DFT results

GGA-PBEsol run on ordered In0.5Al0.5P0.75As0.25 [R3m], -1.5% equibiaxial strain in (0001) finished: lowest ω_opt(Γ) (< 0 if imaginary) = 37.68 cm^-1
GGA-PBEsol run on HfSeH2 [I4mm] (remark: doubtful: the gap is so narrow that the bands may be inverted) finished: hole conductivity effective mass (directional harmonic mean) = 0.332 mₑ
HSEsol run on LaNiO2 [P4/mmm], -2.4% biaxial strain in the (001) plane finished: total magnetic moment per atom = 0.24 μB per atom
RPA@r²SCAN run on ZnSnN2 [R-3m] finished: formation enthalpy = 0.12 eV/atom